Computed values

Ag segregated at the Σ7 (21-30)[0001] symmetric tilt grain boundary in hcp Ru, substituting on the most compressed Ru site, one solute atom per 0.61 nm² | r²SCAN (remark: this method missed its lab check) | solute segregation energy, referenced to a substitutional site in bulk Ru (negative values favour segregation): -0.24 eV
Ti-segregated Ru(0001)/TaN(0001) coincidence interface, with TaN in the WC prototype and Ta-terminated, one solute atom per 1.01 nm², matched at 16:13 surface cells, rotated by 13.9°, TaN strained by 2.2% and 2.2% | PBEsol (remark: not checked against measurements; an idealized interface, with no sites tried inside the TaN) | minimum segregation energy over all sites, relative to a substitutional site in bulk Ru (negative if bound): -0.21 eV
Co at the Ru(0001)/TiN(111) coincidence interface with N-terminated TiN, substituting on the most compressed Ru site, one solute atom per 1.01 nm², matched at 16:13 surface cells, rotated by 13.9°, TiN strained by 0.3% and 0.3% | r²SCAN (remark: not checked against measurements; an idealized interface, with no sites tried inside the TiN) | solute segregation energy, referenced to a substitutional site in bulk Ru (negative values favour segregation): -0.51 eV